Calculated properties

According to HSE06, rhombohedral KAcO₂ (R3̄m) has a calculated band gap of 4.54 eV.
According to HSE06, monoclinic Zn₂SnTa₂O₈ (C2/c) has a calculated band gap of 3.70 eV.